Simulation summary

r²SCAN shifted to the HSE06 gap run on neodymium molybdenum nitride (Nd2MoN4) in Fddd, No. 70 (remark: 4f levels left out) finished: calculated absorption edge offset above E_g = 0.39 eV, energy at which direct absorption first reaches 10 per micrometre = 3.28 eV, direct optical absorption coefficient α at λ = 589 nm = 0.11 per μm, limiting efficiency of a 0.5-micrometre-thick solar cell based on the direct absorption spectrum = 12.9 %
r2SCAN meta-GGA run on La2Pt intermetallic in Pnma, No. 62 finished: elastic tensor component C44 = 20.0 GPa, elastic tensor component C55 = 11.7 GPa, elastic tensor component C66 = 18.8 GPa
r2SCAN meta-GGA run on CuZn2Al intermetallic in Pmmn, No. 59 finished: Cu 3d PDOS per atom integrated over occupied states = 9.8, centroid of the occupied Cu 3d PDOS (E_F = 0) = -3.90 eV, Zn 3d PDOS per atom integrated over occupied states = 10, centroid of the occupied Zn 3d PDOS (E_F = 0) = -8.19 eV, Al 3p PDOS per atom integrated over occupied states = 3.2, centroid of the occupied Al 3p PDOS (E_F = 0) = -4.38 eV
r2SCAN meta-GGA run on MnPd4Ag3 intermetallic in I4/mmm, No. 139 finished: color coordinate L* = 80, CIELAB a* = 0.00, CIE 1976 b* coordinate = 3, chroma C* = 3